crystal	case	functional	remark	result
P substituting for Sc at the Al$_{3}$Sc(111)/Ta-terminated WC-type TaN(0001) coincidence interface	one solute atom per 0.87 nm², matched at 1:4 surface cells, rotated by 0°, TaN strained by -1.6% and -1.6%	r2SCAN	not checked against measurements; an idealized interface, with no sites tried inside the TaN; the host has moments that may be an artifact; the conductor would break within itself first	free-surface segregation energy from a substitutional site in bulk Al$_{3}$Sc (negative if bound), solute on the Al$_{3}$Sc fracture surface -1.14 eV
W substituting for Al at the coincidence interface of Al3Sc(111) with O-terminated α-quartz SiO2(0001)	one solute atom per 0.87 nm², matched at 3:4 surface cells, rotated by 30°, SiO2 strained by 1.7% and 1.7%	r2SCAN	not checked against measurements; an idealized interface, with no sites tried inside the SiO2; the partner has distorted; a lower structure may exist; the conductor would break within itself first; the fracture surfaces are metastable; the bare oxygen-rich face may have a lower form	free-surface segregation energy from a substitutional site in bulk Al$_{3}$Sc (negative if bound), solute on the Al$_{3}$Sc fracture surface -0.20 eV
Ti-for-Al substitution at the coincidence-type interphase boundary between (111)-oriented Al$_{3}$Sc and (0001)-oriented Ru	one solute atom per 0.87 nm², matched at 3:13 surface cells, rotated by 16.1°, Ru strained by 2.7% and 2.7%	r2SCAN	not checked against measurements; an idealized interface, with no sites tried inside the Ru; the conductor would break within itself first	E$_{seg}$^FS from substitutional bulk Al$_{3}$Sc to the Ru fracture surface (negative = favorable) -0.27 eV
Cu substituting for Al at the coincidence interface of Al3Sc(111) with N-terminated wurtzite AlN(000-1)	one solute atom per 1.16 nm², matched at 4:13 surface cells, rotated by 13.9°, AlN strained by 3.2% and 3.2%	r2SCAN	not checked against measurements; an idealized interface, with no sites tried inside the AlN; the conductor would break within itself first; the fracture surfaces are metastable	free-surface segregation energy from a substitutional site in bulk Al$_{3}$Sc (negative if bound), solute on the Al$_{3}$Sc fracture surface -0.14 eV